Q: What does r²SCAN+rVV10 give for As2Te (space group P-3m1)?
A: The shear modulus of elasticity is 27 GPa and the Young's modulus is 67 GPa.

Task: estimate the DFT (r2SCAN) result for GaB31N32 (space group P-43m).
Answer: shear modulus of elasticity 376 GPa and Young's modulus 850 GPa

Q: What does DFT (r2SCAN) give for fcc Ir (space group Fm-3m)?
A: The shear modulus of elasticity is 239 GPa and the Young's modulus is 593 GPa.
In the lab, it shows a shear modulus of 214 GPa and a Young's modulus of 517 GPa (fcc, 293 K, static).

Q: What does DFT (r2SCAN) give for Ag4TiSnS6 (space group P3)?
A: The shear modulus of elasticity is 20 GPa and the Young's modulus is 56 GPa.